{"compound": "Bi12SiO20 (110)/BaTe2 (112) junction", "method": "r²SCAN+rVV10", "W_sep [J/m²]": 0.83, "shortest nearest-neighbour distance across the interface [Å]": 2.52, "interface dipole [eV]": -0.56}
{"compound": "Gd2BiO2 (103)/CoSi2 (110) junction", "method": "r²SCAN+rVV10", "W_sep [J/m²]": 1.67, "shortest nearest-neighbour distance across the interface [Å]": 1.72, "work function difference (Gd2BiO2 minus CoSi2) [eV]": -1.33}
{"compound": "crystalline Ir3Ta/amorphous HfO2 gate stack, with 7 O/nm² at the interface", "method": "r2SCAN", "remark": "a learned potential made the glass; this method failed its lab check", "metal gate effective work function [eV]": 5.246}
{"compound": "P42/mnm MoO2(101) on P-3m1 CaI2(0001)", "method": "r²SCAN+rVV10", "remark": "this method failed a lab check: work of separation", "W_sep [J/m²]": 0.31}
{"compound": "Ag (001)/Ti-terminated Ti2AlN (0001) (211 MAX type) interface", "method": "r²SCAN+rVV10", "W_sep [J/m²]": 3.17, "Wad (capped at 2γ_metal) [J/m²]": 2.59, "contact angle [deg]": 0, "interfacial distance [Å]": 2.30}
{"compound": "Ge (100)/ZnGeAs2 (100) junction, coincidence cell 2", "method": "r²SCAN+rVV10", "W_sep [J/m²]": 1.37, "smallest atom-to-atom distance between the two slabs [Å]": 2.45, "interface dipole [eV]": -0.24}
{"compound": "Co/AlGaAs2 (110)", "method": "r²SCAN with HSE06 band edges", "remark": "this method failed a lab check: a barrier's change between two contacts on one III–V crystal; this method failed a lab check: a barrier's change between two nitrides or other such compounds on Si or Ge", "n-type barrier height [eV]": 0.78, "p-type barrier height [eV]": 0.96}
{"compound": "Pnma MoO3(100) on Cc Cu2GeSe3(010)", "method": "r²SCAN+rVV10 with HSE06 band edges", "valence band offset of MoO3 with respect to Cu2GeSe3 [eV]": -2.72, "conduction band offset of MoO3 with respect to Cu2GeSe3 [eV]": 0.00}